First-principles data

formula	space group	theory	result
CrCoF6	#148	SevenNet-0 (machine-learned potential)	lowest optical-branch frequency at the BZ center (negative for an imaginary mode) 50.29 1/cm
MgZr3O	#63	PBEsol	formation energy -1.10 eV/atom